DFT results

According to r2SCAN+rVV10, Sn_6 on clean ZrN(100) (lowest in energy among the heaped or upright isomers) has a r_min(Sn-Sn) within the cluster of 2.81 Å, a minimum distance to surface N atoms of 2.24 Å, a Bader net charge on the supported cluster (positive = electron-deficient) of -1.26 e, a sum of the Hirshfeld spin moments of the cluster atoms of 0.0 μ_B and an E_adh (vs. isolated cluster at its as-adsorbed geometry, positive if bound) of 11.53 eV.